formula; space group; case; method; computed band gap [eV]
GaCl3; P-1; at 1.5 GPa; evGW@r²SCAN; 7.5
Li3AgCl4; R3m; -1% biaxial strain in the (0001) plane; HSE06; 4.2
As2OS2; P1; -; HISS; 2.1
MgCd3Se4; Cm; -; PBEsol; 1.0
Ge3Si5; R3m; -0.8% uniaxial strain along [0001]; PBEsol; 0.4
Na2AuBi; Cmcm; -; HSE06; 0.7
Zn3Si; Cmmm; on the lattice of Cu3Si; BEEF-vdW; 0.0
PdGa2; I4/mcm; -; HSE06; 0.0
ZnCdHgSe2Te; Cm; -; M06; 0.6
Ga3AlPN3; Pm; -1.6% uniaxial strain along [100]; HSE06; 0.8
MoSi2C3; P63mc; -; r2SCAN; 0.0
Ti2FeB6; R-3m; -; LDA; 0.0